Simulation summary

Cu2GaScTe4 [I-4, No. 82] (on the lattice of Cu2GaAlTe4) was studied in evGW@r²SCAN, where its computed band-gap energy equals 1.58 eV.
Within SevenNet-l3i5+D3(BJ) (machine-learned potential), Sr2Ta2O7 [Cmcm] (+1.12% shear strain between [100] and [001]) is found to have a total energy per atom referenced to zero strain of 0.507 meV atom⁻¹ and a τ_shear of 1.024 GPa.
Within r2SCAN meta-GGA, Rb2PdAsP [P21/m, No. 11] is found to have a crystal density of 4.254 g/cm^3, an average nearest-neighbor distance ⟨d_NN⟩ of 2.775 Å, a unit-cell edge length a of 6.687 Å, a unit-cell parameter b of 6.118 Å, a lattice parameter c of 7.980 Å and a lattice angle β of the conventional cell of 113.6 degrees.
Within DFT (PBEsol), Cu2ThSb2 [P-3m1, No. 164] is found to have a heat of formation of -0.38 eV per atom.
Within r2SCAN meta-GGA, Cd2AlPN4 [Pmn21, No. 31] is found to have a ⟨ε_∞⟩ of 5.402 and a mean long-wavelength refractive index of 2.324.
SiCl3 [R-3] (at 8 GPa) was studied in r²SCAN+D3(BJ), where its computed band-gap energy equals 4.93 eV.
Sn4Zn2S3Se3 [P3m1] (on the lattice of Hg4Zn2S3Se3) was studied in r2SCAN meta-GGA, where its average nearest-neighbor distance ⟨d_NN⟩ equals 2.504 Å and its average distance from the Sn site to its 4 nearest neighbors equals 2.671 Å.
NbAl [Pnma, No. 62] was studied in r2SCAN meta-GGA, where its crystal density equals 5.944 g/cm^3, its average nearest-neighbor distance ⟨d_NN⟩ equals 2.744 Å, its unit-cell edge length a equals 5.251 Å, its unit-cell parameter b equals 4.626 Å, its lattice parameter c equals 5.515 Å and its mean nearest-neighbour (NN) distance of niobium for a coordination number of 12 equals 2.884 Å.
Within BLYP, Zr2PtAl3 [P3m1, No. 156] is found to have a DOS near E_F (about ±0.2 eV) of 0.888 states/eV per atom.
Within DFT (PBEsol), GaB2P3 [P3m1] (at 16 GPa) is found to have a minimum optical phonon frequency ω_min at the Γ point (imaginary modes negative) of 86.61 cm⁻¹.
Within HSE06 hybrid DFT, AgIn2AsTe2 [I-4m2, No. 119] is found to have a computed E_g (direct) of 0.482 eV and a hole effective mass (harmonic mean over directions) of 0.124 m0.
Within r2SCAN meta-GGA, ordered CaSe0.25Te0.75 [Cmmm, No. 65] is found to have a heat of formation of -2.00 eV per atom.
YSi2TaO8 [I-4m2, No. 119] was studied in SG4, where its electron effective mass equals 1.88 m0.
Within HSE06 hybrid DFT, Au2AgZn [P4/mmm, No. 123] (at 6 GPa) is found to have an average volume per atom of 16.0 A^3/atom.
Mg2SbH [P4/nmm, No. 129] was studied in PET-MAD-S 1.6 (machine-learned potential), where its average volume per atom equals 17.9 A^3/atom.
Cs2NaCdF6 [Fm-3m] was studied in DFT-LDA, where its computed band-gap energy equals 0.00 eV.
Cd3Hg2Zn2S7 [R3m, No. 160] was studied in DFT (PBEsol), where its heat of formation equals -0.54 eV per atom.
Mn3Pt2 [P4/mmm, No. 123] was studied in PBEsol+SOC (remark: not the ground state; doubtful), where its DOS near E_F (about ±0.2 eV) equals 0.814 states/eV per atom, its maximum local spin moment equals 3.627 μB and its maximum absolute site-resolved orbital moment m_orb equals 0.038 μB.
Within HSE06 hybrid DFT, Ti2ZrNi4Sb4 [I-42m] is found to have a max. Γ phonon freq. (computed cell) of 275.9 cm⁻¹.
Sr2PdGa3 [P-6m2, No. 187] was studied in DFT (PBEsol), where its heat of formation equals -0.57 eV per atom.
CuIrSiS4 [Imma, No. 74] was studied in DFT (PBEsol) (remark: doubtful), where its static k value equals 13.3.
SrLaAg2Si2 [P-3m1] was studied in r2SCAN meta-GGA, where its DOS near E_F (about ±0.2 eV) equals 0.419 states/eV per atom, its ħω_p (directional average) equals 3.240 eV, its Drude plasma frequency for light polarized in the basal plane equals 3.939 eV, its bare c-axis plasma frequency ω_p,c equals 0.680 eV, its directionally averaged resistivity–mean free path product equals 27.14 10⁻¹⁶ Ω m² and its ρ_0λ within the basal plane equals 18.36 10⁻¹⁶ Ω m².
Within r2SCAN meta-GGA, K2Ba2BiSb [P-4m2, No. 115] (1 + 1 superlattice) is found to have a crystal density of 3.957 g/cm^3, an average nearest-neighbor distance ⟨d_NN⟩ of 3.587 Å, a unit-cell edge length a of 5.875 Å, a lattice parameter c of 8.311 Å, a mean nearest-neighbour (NN) distance of antimony for a coordination number of 8 of 3.585 Å and a mean nearest-neighbour (NN) distance of bismuth for a coordination number of 8 of 3.611 Å.
Within r²SCAN+SOC, TaWGeSi3 [P4mm, No. 99] (+1.6% biaxial strain in the (100) plane, other dimensions held) is found to have a DOS near E_F (about ±0.2 eV) of 0.221 states/eV per atom.